Relaxed structures from a DFT study of Be on Si's site at the Si core of the basal 30° Shockley partial in SiC (P63mc)

They can include metastable forms and reference structures, such as a clean host or a free molecule. Learned potentials proposed many of the starting structures, and made any amorphous part.

The defect in the perfect supercell (BeC448Si447, charge -2), relaxed in r2SCAN:
896
Lattice="18.6574 -20.1532 -1.5388 18.6574 20.1532 1.5388 0 0 12.3107" pbc="T T T"
Si 17.776 -17.645 0
C 17.768 -15.739 0
Si 15.995 -15.121 0
Si 21.321 -15.123 0
C 15.991 -13.227 0
C 21.322 -13.227 0
Si 14.216 -12.599 0
Si 19.545 -12.6 0
Si 24.875 -12.598 0
C 14.214 -10.702 0
C 19.545 -10.702 0
C 24.876 -10.702 0
Si 10.66 -10.078 0
Si 15.991 -10.08 0
Si 21.322 -10.08 0
Si 26.653 -10.079 0
C 10.661 -8.189 0
C 15.992 -8.189 0
C 21.322 -8.189 0
C 26.653 -8.189 0
Si 7.103 -7.554 0
Si 12.436 -7.558 0
Si 17.768 -7.559 0
Si 23.099 -7.559 0
Si 28.432 -7.558 0
C 7.108 -5.663 -0.001
C 12.438 -5.663 0
C 17.769 -5.663 0
C 23.099 -5.663 0
C 28.429 -5.663 0
Si 5.322 -5.032 0.005
Si 10.658 -5.039 0
Si 15.991 -5.04 0
Si 21.323 -5.04 0
Si 26.655 -5.04 0
Si 31.991 -5.037 0
C 10.662 -3.151 0
C 15.992 -3.151 0
C 21.322 -3.151 0
C 26.652 -3.151 0
C 31.982 -3.15 0.001
C 5.334 -3.148 -0.006
Si 3.522 -2.531 0.034
Si 8.879 -2.521 0
Si 14.213 -2.52 0
Si 19.545 -2.52 0
Si 24.877 -2.52 0
Si 30.213 -2.521 0.001
C 3.552 -0.627 0.002
C 8.884 -0.625 0
C 14.215 -0.625 0
C 19.545 -0.625 0
C 24.875 -0.625 0
C 30.206 -0.625 0
C 35.539 -0.626 0
Si 5.315 -0.009 0.002
Si 10.656 -0.003 0
Si 15.99 -0.001 0
Si 21.322 -0.001 0
Si 26.655 -0.002 0
Si 31.991 -0.005 0.001
C 18.653 -18.262 1.544
Si 20.43 -17.645 1.533
C 15.103 -15.74 1.539
C 20.434 -15.739 1.539
Si 18.657 -15.123 1.539
C 13.326 -13.228 1.539
C 18.657 -13.227 1.539
C 23.988 -13.227 1.539
Si 16.881 -12.6 1.539
Si 22.21 -12.6 1.539
C 11.549 -10.702 1.539
C 16.88 -10.702 1.539
C 22.211 -10.702 1.539
Si 13.326 -10.079 1.539
Si 18.657 -10.08 1.539
Si 23.987 -10.08 1.539
C 7.995 -8.189 1.539
C 13.326 -8.189 1.539
C 18.657 -8.189 1.539
C 23.988 -8.189 1.539
C 29.318 -8.189 1.539
Si 9.769 -7.557 1.539
Si 15.102 -7.559 1.539
Si 20.434 -7.559 1.539
Si 25.765 -7.559 1.539
C 9.773 -5.663 1.539
C 15.103 -5.663 1.539
C 20.434 -5.663 1.539
C 25.764 -5.663 1.539
C 31.095 -5.663 1.539
Si 7.991 -5.038 1.539
Si 13.325 -5.04 1.539
Si 18.657 -5.04 1.539
Si 23.989 -5.04 1.539
Si 29.322 -5.039 1.539
C 7.997 -3.151 1.539
C 13.327 -3.151 1.539
C 18.657 -3.151 1.539
C 23.987 -3.151 1.539
C 29.317 -3.151 1.539
Si 6.207 -2.524 1.539
Si 11.546 -2.52 1.539
Si 16.879 -2.52 1.539
Si 22.211 -2.52 1.539
Si 27.544 -2.52 1.539
Si 32.889 -2.522 1.539
C 0.888 -0.605 1.539
C 6.218 -0.626 1.539
C 11.55 -0.625 1.539
C 16.88 -0.625 1.539
C 22.21 -0.625 1.539
C 27.541 -0.625 1.539
C 32.872 -0.625 1.539
Si 2.623 -0.029 1.539
Si 7.987 -0.005 1.539
Si 13.324 -0.002 1.539
Si 18.656 -0.001 1.539
Si 23.988 -0.001 1.539
Si 29.322 -0.003 1.539
Si 34.663 -0.014 1.539
C 2.671 1.891 1.539
C 7.995 1.887 1.539
C 13.326 1.887 1.539
C 18.657 1.887 1.539
C 23.987 1.887 1.539
C 29.318 1.887 1.539
C 34.649 1.886 1.539
Si 4.434 2.513 1.539
Si 9.768 2.517 1.539
Si 15.102 2.519 1.539
Si 20.434 2.52 1.539
Si 25.766 2.519 1.539
Si 31.1 2.515 1.539
C 4.444 4.415 1.539
C 9.773 4.413 1.539
C 15.103 4.413 1.539
C 20.434 4.413 1.539
C 25.764 4.413 1.539
C 31.095 4.413 1.539
Si 7.993 5.034 1.539
Si 13.326 5.038 1.539
Si 18.657 5.04 1.539
Si 23.988 5.039 1.539
Si 29.32 5.036 1.539
C 7.996 6.925 1.539
C 13.326 6.925 1.539
C 18.657 6.925 1.539
C 23.987 6.926 1.539
C 29.318 6.925 1.539
Si 11.55 7.558 1.539
Si 16.881 7.561 1.539
Si 22.21 7.561 1.539
Si 27.541 7.557 1.539
C 11.55 9.451 1.539
C 16.88 9.452 1.539
C 22.21 9.452 1.539
C 27.541 9.451 1.539
Si 13.328 10.079 1.539
Si 18.658 10.085 1.54
Si 23.985 10.08 1.539
C 13.326 11.964 1.539
C 18.657 11.965 1.539
C 23.987 11.963 1.539
Si 15.108 12.602 1.54
Si 20.431 12.614 1.542
C 15.103 14.49 1.539
C 20.433 14.494 1.541
Si 18.661 15.168 1.546
C 18.65 17.003 1.528
Si 16.926 17.622 1.546
Si 18.678 20.125 1.574
Si 3.522 -2.531 3.043
Si 17.773 -17.641 3.073
C 17.767 -15.738 3.08
Si 15.993 -15.12 3.078
Si 21.32 -15.122 3.076
C 15.991 -13.227 3.078
C 21.322 -13.227 3.078
Si 14.215 -12.598 3.078
Si 19.545 -12.6 3.077
Si 24.875 -12.598 3.078
C 14.214 -10.702 3.078
C 19.545 -10.702 3.078
C 24.876 -10.702 3.078
Si 10.66 -10.078 3.078
Si 15.991 -10.08 3.078
Si 21.322 -10.08 3.078
Si 26.653 -10.078 3.078
C 10.661 -8.189 3.078
C 15.992 -8.189 3.078
C 21.322 -8.189 3.078
C 26.653 -8.189 3.078
Si 7.103 -7.554 3.078
Si 12.436 -7.558 3.078
Si 17.768 -7.559 3.078
Si 23.099 -7.559 3.078
Si 28.432 -7.557 3.078
C 7.108 -5.663 3.078
C 12.438 -5.663 3.078
C 17.769 -5.663 3.078
C 23.099 -5.663 3.078
C 28.429 -5.663 3.078
Si 5.322 -5.032 3.072
Si 10.658 -5.039 3.078
Si 15.991 -5.04 3.078
Si 21.323 -5.04 3.078
Si 26.655 -5.04 3.078
Si 31.991 -5.037 3.077
C 10.662 -3.151 3.078
C 15.992 -3.151 3.078
C 21.322 -3.151 3.078
C 26.652 -3.151 3.078
C 31.983 -3.15 3.077
C 5.334 -3.148 3.083
Si 8.879 -2.521 3.078
Si 14.213 -2.52 3.078
Si 19.545 -2.52 3.078
Si 24.877 -2.52 3.078
Si 30.213 -2.521 3.077
C 3.552 -0.627 3.076
C 8.884 -0.625 3.078
C 14.215 -0.625 3.078
C 19.545 -0.625 3.078
C 24.875 -0.625 3.078
C 30.206 -0.625 3.078
C 35.539 -0.626 3.078
Si 5.315 -0.009 3.075
Si 10.656 -0.003 3.078
Si 15.99 -0.001 3.078
Si 21.322 -0.001 3.078
Si 26.655 -0.002 3.078
Si 31.991 -0.005 3.077
C 5.331 1.887 3.078
C 10.661 1.887 3.078
C 15.992 1.887 3.078
C 21.322 1.887 3.078
C 26.653 1.887 3.078
C 31.984 1.887 3.078
Si 7.101 2.514 3.077
Si 12.435 2.518 3.078
Si 17.768 2.52 3.078
Si 23.1 2.519 3.078
Si 28.432 2.517 3.078
Si 33.767 2.512 3.076
C 7.108 4.413 3.078
C 12.438 4.413 3.078
C 17.769 4.413 3.078
C 23.099 4.413 3.078
C 28.43 4.413 3.078
Si 5.328 5.033 3.077
Si 10.66 5.036 3.078
Si 15.991 5.039 3.078
Si 21.322 5.04 3.078
Si 26.654 5.037 3.078
Si 31.987 5.034 3.078
C 10.661 6.925 3.078
C 15.992 6.926 3.078
C 21.322 6.926 3.078
C 26.653 6.925 3.078
Si 8.883 7.556 3.078
Si 14.215 7.559 3.078
Si 19.545 7.562 3.078
Si 24.875 7.559 3.078
Si 30.207 7.556 3.078
C 8.884 9.451 3.078
C 14.215 9.452 3.078
C 19.545 9.452 3.078
C 24.876 9.451 3.078
Si 10.662 10.076 3.078
Si 15.994 10.083 3.078
Si 21.321 10.085 3.078
Si 26.651 10.078 3.078
C 15.993 11.965 3.078
C 21.322 11.965 3.078
Si 12.441 12.598 3.078
Si 17.773 12.614 3.078
Si 23.095 12.606 3.078
C 17.77 14.494 3.078
C 23.099 14.485 3.078
Si 16.004 15.124 3.078
Si 21.312 15.168 3.078
C 15.993 17.003 3.078
C 21.337 17.003 3.078
Be 19.544 17.636 3.078
C 18.656 -18.266 4.617
Si 20.432 -17.642 4.614
C 15.102 -15.74 4.617
C 20.433 -15.74 4.616
Si 18.656 -15.121 4.616
C 13.326 -13.228 4.617
C 18.657 -13.227 4.617
C 23.988 -13.228 4.617
Si 16.881 -12.599 4.616
Si 22.21 -12.6 4.616
C 11.549 -10.702 4.617
C 16.88 -10.702 4.617
C 22.211 -10.702 4.617
Si 13.326 -10.079 4.617
Si 18.657 -10.08 4.617
Si 23.988 -10.079 4.617
C 7.995 -8.189 4.617
C 13.326 -8.189 4.617
C 18.657 -8.189 4.617
C 23.987 -8.189 4.617
C 29.318 -8.189 4.617
Si 9.77 -7.557 4.617
Si 15.102 -7.559 4.617
Si 20.434 -7.559 4.617
Si 25.765 -7.558 4.617
C 9.773 -5.663 4.617
C 15.103 -5.663 4.617
C 20.434 -5.663 4.617
C 25.764 -5.663 4.616
C 31.094 -5.663 4.616
Si 7.991 -5.037 4.616
Si 13.325 -5.04 4.617
Si 18.657 -5.04 4.616
Si 23.988 -5.04 4.617
Si 29.322 -5.039 4.616
C 7.998 -3.15 4.619
C 13.327 -3.151 4.617
C 18.657 -3.151 4.617
C 23.987 -3.151 4.616
C 29.317 -3.151 4.616
Si 6.211 -2.522 4.612
Si 11.547 -2.52 4.617
Si 16.88 -2.52 4.617
Si 22.211 -2.52 4.617
Si 27.544 -2.52 4.616
Si 32.881 -2.522 4.616
C 0.887 -0.626 4.615
C 6.219 -0.625 4.616
C 11.55 -0.625 4.617
C 16.88 -0.625 4.617
C 22.21 -0.625 4.617
C 27.541 -0.625 4.617
C 32.872 -0.625 4.617
Si 2.658 -0.015 4.607
Si 7.989 -0.004 4.616
Si 13.324 -0.002 4.617
Si 18.656 -0.001 4.617
Si 23.988 -0.001 4.617
Si 29.322 -0.003 4.616
Si 34.66 -0.01 4.608
C 2.664 1.886 4.616
C 7.996 1.887 4.617
C 13.326 1.887 4.617
C 18.657 1.887 4.617
C 23.987 1.887 4.617
C 29.318 1.887 4.617
C 34.648 1.887 4.617
Si 4.436 2.512 4.614
Si 9.769 2.517 4.617
Si 15.102 2.519 4.617
Si 20.434 2.52 4.617
Si 25.766 2.519 4.617
Si 31.099 2.515 4.616
C 4.442 4.413 4.616
C 9.773 4.413 4.617
C 15.103 4.413 4.617
C 20.434 4.413 4.617
C 25.764 4.413 4.617
C 31.095 4.413 4.617
Si 7.993 5.035 4.616
Si 13.326 5.038 4.617
Si 18.657 5.04 4.617
Si 23.988 5.039 4.617
Si 29.32 5.036 4.617
C 7.996 6.925 4.617
C 13.326 6.925 4.617
C 18.657 6.925 4.617
C 23.987 6.926 4.617
C 29.318 6.925 4.617
Si 11.55 7.558 4.617
Si 16.881 7.561 4.616
Si 22.21 7.561 4.616
Si 27.541 7.557 4.617
C 11.55 9.451 4.617
C 16.88 9.452 4.616
C 22.21 9.452 4.616
C 27.541 9.451 4.617
Si 13.328 10.079 4.616
Si 18.658 10.085 4.616
Si 23.985 10.08 4.617
C 13.326 11.964 4.617
C 18.657 11.965 4.616
C 23.987 11.963 4.617
Si 15.108 12.602 4.616
Si 20.431 12.614 4.614
C 15.103 14.49 4.616
C 20.433 14.494 4.614
Si 18.661 15.168 4.609
C 18.65 17.003 4.627
Si 16.926 17.622 4.609
Si 18.678 20.125 4.582
Si 3.542 -2.522 6.146
Si 21.314 15.125 6.147
Si 19.528 17.622 6.114
Si 17.772 -17.642 6.155
C 17.768 -15.74 6.155
Si 15.993 -15.121 6.155
Si 21.32 -15.122 6.155
C 15.991 -13.228 6.155
C 21.322 -13.228 6.155
Si 14.216 -12.599 6.155
Si 19.545 -12.599 6.155
Si 24.875 -12.599 6.155
C 14.215 -10.702 6.155
C 19.546 -10.701 6.155
C 24.876 -10.702 6.155
Si 10.66 -10.077 6.155
Si 15.992 -10.08 6.155
Si 21.322 -10.08 6.155
Si 26.653 -10.079 6.155
C 10.661 -8.189 6.156
C 15.992 -8.189 6.155
C 21.322 -8.189 6.155
C 26.653 -8.189 6.155
Si 7.104 -7.555 6.155
Si 12.436 -7.558 6.155
Si 17.768 -7.559 6.155
Si 23.099 -7.559 6.155
Si 28.431 -7.557 6.155
C 7.107 -5.663 6.155
C 12.438 -5.663 6.156
C 17.769 -5.663 6.155
C 23.099 -5.663 6.155
C 28.429 -5.663 6.155
Si 5.324 -5.036 6.153
Si 10.658 -5.039 6.155
Si 15.991 -5.04 6.155
Si 21.323 -5.04 6.155
Si 26.655 -5.04 6.155
Si 31.988 -5.037 6.155
C 10.662 -3.151 6.156
C 15.992 -3.151 6.155
C 21.322 -3.151 6.155
C 26.651 -3.151 6.155
C 31.979 -3.15 6.156
C 5.33 -3.15 6.156
Si 8.88 -2.52 6.155
Si 14.214 -2.52 6.155
Si 19.545 -2.52 6.155
Si 24.877 -2.52 6.155
Si 30.21 -2.521 6.156
C 3.553 -0.625 6.155
C 8.885 -0.625 6.155
C 14.215 -0.625 6.155
C 19.545 -0.625 6.155
C 24.875 -0.625 6.155
C 30.206 -0.625 6.156
C 35.537 -0.626 6.155
Si 5.324 -0.006 6.154
Si 10.657 -0.002 6.155
Si 15.991 -0.001 6.155
Si 21.322 -0.001 6.155
Si 26.655 -0.002 6.155
Si 31.99 -0.005 6.154
C 5.33 1.887 6.155
C 10.661 1.887 6.155
C 15.992 1.887 6.155
C 21.322 1.887 6.155
C 26.652 1.887 6.155
C 31.983 1.887 6.156
Si 7.103 2.515 6.155
Si 12.436 2.518 6.155
Si 17.768 2.52 6.155
Si 23.1 2.519 6.155
Si 28.432 2.517 6.155
Si 33.765 2.513 6.154
C 7.107 4.413 6.155
C 12.438 4.413 6.155
C 17.769 4.413 6.155
C 23.099 4.413 6.155
C 28.429 4.413 6.155
Si 5.327 5.033 6.155
Si 10.66 5.036 6.155
Si 15.991 5.039 6.155
Si 21.322 5.04 6.155
Si 26.654 5.037 6.155
Si 31.986 5.034 6.155
C 10.661 6.925 6.155
C 15.992 6.925 6.155
C 21.322 6.926 6.155
C 26.653 6.925 6.155
Si 8.883 7.556 6.155
Si 14.215 7.559 6.155
Si 19.545 7.561 6.155
Si 24.875 7.559 6.155
Si 30.207 7.556 6.155
C 8.884 9.451 6.155
C 14.215 9.451 6.155
C 19.545 9.452 6.155
C 24.876 9.451 6.155
Si 10.662 10.076 6.155
Si 15.993 10.081 6.155
Si 21.321 10.083 6.154
Si 26.651 10.078 6.155
C 15.991 11.963 6.155
C 21.321 11.965 6.154
Si 12.441 12.598 6.155
Si 17.771 12.607 6.154
Si 23.095 12.602 6.154
C 17.768 14.485 6.155
C 23.099 14.491 6.155
Si 16 15.122 6.154
C 15.984 17.005 6.155
C 21.321 17.004 6.153
C 18.656 -18.266 7.694
Si 20.432 -17.642 7.697
C 15.102 -15.74 7.694
C 20.433 -15.74 7.694
Si 18.656 -15.121 7.695
C 13.326 -13.228 7.694
C 18.657 -13.227 7.694
C 23.988 -13.228 7.694
Si 16.881 -12.599 7.694
Si 22.21 -12.6 7.694
C 11.549 -10.702 7.694
C 16.88 -10.702 7.694
C 22.211 -10.702 7.694
Si 13.326 -10.079 7.694
Si 18.657 -10.08 7.694
Si 23.988 -10.079 7.694
C 7.995 -8.189 7.694
C 13.326 -8.189 7.694
C 18.657 -8.189 7.694
C 23.987 -8.189 7.694
C 29.318 -8.189 7.694
Si 9.77 -7.557 7.694
Si 15.102 -7.559 7.694
Si 20.434 -7.559 7.694
Si 25.765 -7.558 7.694
C 9.773 -5.663 7.694
C 15.104 -5.663 7.694
C 20.434 -5.663 7.694
C 25.764 -5.663 7.694
C 31.093 -5.663 7.694
Si 7.991 -5.038 7.694
Si 13.325 -5.04 7.694
Si 18.657 -5.04 7.694
Si 23.988 -5.04 7.694
Si 29.321 -5.039 7.694
C 7.996 -3.15 7.694
C 13.327 -3.151 7.694
C 18.657 -3.151 7.694
C 23.987 -3.151 7.694
C 29.315 -3.151 7.694
Si 6.211 -2.521 7.694
Si 11.548 -2.52 7.694
Si 16.88 -2.52 7.694
Si 22.211 -2.52 7.694
Si 27.543 -2.52 7.694
Si 32.877 -2.522 7.694
C 0.887 -0.624 7.694
C 6.219 -0.625 7.694
C 11.55 -0.625 7.694
C 16.88 -0.625 7.694
C 22.21 -0.625 7.694
C 27.54 -0.625 7.694
C 32.872 -0.625 7.694
Si 2.662 -0.008 7.694
Si 7.99 -0.004 7.694
Si 13.324 -0.001 7.694
Si 18.657 -0.001 7.694
Si 23.988 -0.001 7.694
Si 29.322 -0.003 7.694
Si 34.657 -0.008 7.694
C 2.664 1.887 7.694
C 7.995 1.887 7.694
C 13.326 1.887 7.694
C 18.657 1.887 7.694
C 23.987 1.887 7.694
C 29.318 1.887 7.694
C 34.649 1.887 7.694
Si 4.438 2.513 7.694
Si 9.769 2.517 7.694
Si 15.102 2.519 7.694
Si 20.434 2.52 7.694
Si 25.766 2.519 7.694
Si 31.099 2.516 7.694
C 4.441 4.413 7.694
C 9.773 4.413 7.694
C 15.103 4.413 7.694
C 20.434 4.413 7.694
C 25.764 4.413 7.694
C 31.094 4.413 7.694
Si 7.993 5.035 7.694
Si 13.326 5.038 7.694
Si 18.657 5.04 7.694
Si 23.988 5.039 7.694
Si 29.32 5.036 7.694
C 7.996 6.925 7.694
C 13.326 6.925 7.694
C 18.657 6.925 7.694
C 23.987 6.926 7.694
C 29.318 6.925 7.694
Si 11.549 7.557 7.694
Si 16.88 7.56 7.694
Si 22.21 7.561 7.694
Si 27.541 7.557 7.694
C 11.549 9.451 7.694
C 16.88 9.451 7.694
C 22.21 9.452 7.694
C 27.541 9.451 7.694
Si 13.328 10.078 7.694
Si 18.658 10.082 7.694
Si 23.986 10.08 7.694
C 13.326 11.964 7.694
C 18.657 11.963 7.694
C 23.987 11.964 7.694
Si 15.107 12.6 7.693
Si 20.433 12.603 7.693
C 15.101 14.49 7.694
C 20.433 14.491 7.694
Si 18.654 15.123 7.689
C 18.661 17.006 7.697
Si 16.886 17.628 7.689
Si 18.663 20.142 7.685
Si 17.773 -17.641 9.237
C 17.767 -15.738 9.231
Si 15.993 -15.12 9.233
Si 21.32 -15.122 9.234
C 15.991 -13.227 9.233
C 21.322 -13.227 9.233
Si 14.216 -12.598 9.233
Si 19.545 -12.6 9.233
Si 24.875 -12.598 9.233
C 14.214 -10.702 9.233
C 19.545 -10.702 9.233
C 24.876 -10.702 9.233
Si 10.66 -10.077 9.233
Si 15.992 -10.08 9.233
Si 21.322 -10.08 9.233
Si 26.653 -10.079 9.233
C 10.661 -8.189 9.233
C 15.992 -8.189 9.233
C 21.322 -8.189 9.233
C 26.653 -8.189 9.233
Si 7.104 -7.555 9.233
Si 12.436 -7.558 9.233
Si 17.768 -7.559 9.233
Si 23.099 -7.559 9.233
Si 28.432 -7.557 9.233
C 7.107 -5.663 9.233
C 12.438 -5.663 9.233
C 17.769 -5.663 9.233
C 23.099 -5.663 9.233
C 28.429 -5.663 9.233
Si 5.324 -5.036 9.236
Si 10.658 -5.039 9.233
Si 15.991 -5.04 9.233
Si 21.323 -5.04 9.233
Si 26.655 -5.04 9.233
Si 31.988 -5.037 9.233
C 10.662 -3.151 9.232
C 15.992 -3.151 9.233
C 21.322 -3.151 9.233
C 26.651 -3.151 9.233
C 31.979 -3.15 9.232
C 5.33 -3.15 9.233
Si 3.542 -2.522 9.242
Si 8.88 -2.52 9.233
Si 14.214 -2.52 9.233
Si 19.545 -2.52 9.233
Si 24.877 -2.52 9.233
Si 30.21 -2.521 9.233
C 3.553 -0.625 9.233
C 8.885 -0.625 9.233
C 14.215 -0.625 9.233
C 19.545 -0.625 9.233
C 24.875 -0.625 9.233
C 30.206 -0.625 9.233
C 35.537 -0.626 9.233
Si 5.324 -0.006 9.235
Si 10.657 -0.002 9.233
Si 15.991 -0.001 9.233
Si 21.322 -0.001 9.233
Si 26.655 -0.002 9.233
Si 31.99 -0.005 9.234
C 5.33 1.887 9.233
C 10.661 1.887 9.233
C 15.992 1.887 9.233
C 21.322 1.887 9.233
C 26.652 1.887 9.233
C 31.983 1.887 9.233
Si 7.103 2.515 9.233
Si 12.436 2.518 9.233
Si 17.768 2.52 9.233
Si 23.1 2.519 9.233
Si 28.432 2.517 9.233
Si 33.765 2.513 9.234
C 7.107 4.413 9.233
C 12.438 4.413 9.233
C 17.769 4.413 9.233
C 23.099 4.413 9.233
C 28.429 4.413 9.233
Si 5.327 5.033 9.234
Si 10.66 5.036 9.233
Si 15.991 5.039 9.233
Si 21.322 5.04 9.233
Si 26.654 5.037 9.233
Si 31.986 5.034 9.233
C 10.661 6.925 9.233
C 15.992 6.925 9.233
C 21.322 6.925 9.233
C 26.653 6.926 9.233
Si 8.883 7.556 9.233
Si 14.215 7.559 9.233
Si 19.545 7.561 9.233
Si 24.875 7.559 9.233
Si 30.207 7.556 9.233
C 8.884 9.451 9.233
C 14.215 9.451 9.233
C 19.545 9.451 9.233
C 24.876 9.452 9.233
Si 10.662 10.076 9.233
Si 15.993 10.08 9.233
Si 21.321 10.081 9.233
Si 26.651 10.078 9.233
C 15.992 11.963 9.233
C 21.322 11.965 9.233
Si 12.441 12.597 9.233
Si 17.771 12.602 9.233
Si 23.096 12.6 9.233
C 17.768 14.49 9.233
C 23.099 14.491 9.233
Si 15.995 15.117 9.233
Si 21.316 15.12 9.233
C 15.99 17.003 9.233
C 21.323 17.004 9.233
Si 19.54 17.63 9.233
C 18.653 -18.262 10.766
Si 20.43 -17.645 10.777
C 15.103 -15.74 10.772
C 20.434 -15.739 10.772
Si 18.657 -15.123 10.772
C 13.326 -13.228 10.772
C 18.657 -13.227 10.772
C 23.988 -13.227 10.772
Si 16.881 -12.6 10.772
Si 22.21 -12.6 10.772
C 11.549 -10.702 10.772
C 16.88 -10.702 10.772
C 22.211 -10.702 10.772
Si 13.326 -10.079 10.772
Si 18.657 -10.08 10.772
Si 23.987 -10.08 10.772
C 7.995 -8.189 10.772
C 13.326 -8.189 10.772
C 18.657 -8.189 10.772
C 23.988 -8.189 10.772
C 29.318 -8.189 10.772
Si 9.77 -7.557 10.772
Si 15.102 -7.559 10.772
Si 20.434 -7.559 10.772
Si 25.765 -7.559 10.772
C 9.773 -5.663 10.771
C 15.103 -5.663 10.772
C 20.434 -5.663 10.772
C 25.764 -5.664 10.772
C 31.094 -5.663 10.772
Si 7.991 -5.037 10.773
Si 13.325 -5.04 10.772
Si 18.657 -5.04 10.772
Si 23.988 -5.04 10.772
Si 29.322 -5.039 10.772
C 7.998 -3.15 10.77
C 13.327 -3.151 10.772
C 18.657 -3.151 10.772
C 23.987 -3.151 10.772
C 29.317 -3.151 10.772
Si 6.211 -2.522 10.776
Si 11.547 -2.52 10.772
Si 16.88 -2.52 10.772
Si 22.211 -2.52 10.772
Si 27.544 -2.52 10.772
Si 32.881 -2.522 10.772
C 0.887 -0.626 10.774
C 6.219 -0.625 10.772
C 11.55 -0.625 10.772
C 16.88 -0.625 10.772
C 22.21 -0.625 10.772
C 27.541 -0.625 10.772
C 32.872 -0.625 10.772
Si 2.658 -0.015 10.781
Si 7.989 -0.004 10.772
Si 13.324 -0.002 10.772
Si 18.656 -0.001 10.772
Si 23.988 -0.001 10.772
Si 29.322 -0.003 10.772
Si 34.66 -0.01 10.78
C 2.664 1.886 10.773
C 7.996 1.887 10.772
C 13.326 1.887 10.772
C 18.657 1.887 10.772
C 23.987 1.887 10.772
C 29.318 1.887 10.772
C 34.648 1.887 10.771
Si 4.436 2.512 10.774
Si 9.769 2.517 10.772
Si 15.102 2.519 10.772
Si 20.434 2.52 10.772
Si 25.766 2.519 10.772
Si 31.099 2.515 10.772
C 4.442 4.413 10.772
C 9.773 4.413 10.772
C 15.103 4.413 10.772
C 20.434 4.413 10.772
C 25.764 4.413 10.772
C 31.095 4.413 10.772
Si 7.993 5.035 10.772
Si 13.326 5.038 10.772
Si 18.657 5.04 10.772
Si 23.988 5.039 10.772
Si 29.32 5.036 10.772
C 7.996 6.925 10.772
C 13.326 6.925 10.772
C 18.657 6.925 10.772
C 23.987 6.926 10.772
C 29.318 6.925 10.772
Si 11.549 7.557 10.772
Si 16.88 7.56 10.772
Si 22.21 7.561 10.772
Si 27.541 7.557 10.772
C 11.549 9.451 10.772
C 16.88 9.451 10.772
C 22.21 9.452 10.772
C 27.541 9.451 10.772
Si 13.328 10.078 10.772
Si 18.658 10.082 10.772
Si 23.986 10.08 10.772
C 13.326 11.964 10.772
C 18.657 11.963 10.772
C 23.987 11.964 10.772
Si 15.107 12.6 10.773
Si 20.433 12.603 10.774
C 15.101 14.49 10.772
C 20.433 14.491 10.772
Si 18.654 15.123 10.777
C 18.661 17.006 10.769
Si 16.886 17.628 10.777
Si 18.663 20.142 10.781
C 5.331 1.887 12.311
C 10.661 1.887 12.311
C 15.992 1.887 12.311
C 21.322 1.887 12.311
C 26.653 1.887 12.311
C 31.984 1.887 12.311
Si 7.101 2.514 12.311
Si 12.435 2.518 12.311
Si 17.768 2.52 12.311
Si 23.1 2.519 12.311
Si 28.432 2.517 12.311
Si 33.767 2.512 12.312
C 7.108 4.413 12.311
C 12.438 4.413 12.311
C 17.768 4.413 12.311
C 23.099 4.413 12.311
C 28.43 4.413 12.311
Si 5.328 5.033 12.311
Si 10.659 5.036 12.311
Si 15.991 5.039 12.311
Si 21.322 5.04 12.311
Si 26.654 5.037 12.311
Si 31.987 5.034 12.311
C 10.661 6.925 12.311
C 15.992 6.925 12.311
C 21.322 6.926 12.311
C 26.653 6.925 12.311
Si 8.883 7.556 12.311
Si 14.215 7.559 12.311
Si 19.545 7.561 12.311
Si 24.875 7.559 12.311
Si 30.207 7.556 12.311
C 8.884 9.451 12.311
C 14.215 9.451 12.311
C 19.545 9.452 12.311
C 24.876 9.451 12.311
Si 10.662 10.076 12.311
Si 15.993 10.081 12.311
Si 21.321 10.083 12.312
Si 26.651 10.078 12.311
C 15.991 11.963 12.311
C 21.321 11.965 12.312
Si 12.441 12.598 12.311
Si 17.771 12.607 12.312
Si 23.095 12.602 12.312
C 17.768 14.485 12.311
C 23.099 14.491 12.311
Si 16 15.122 12.312
Si 21.314 15.125 12.319
C 15.984 17.005 12.311
C 21.321 17.004 12.313
Si 19.528 17.622 12.352
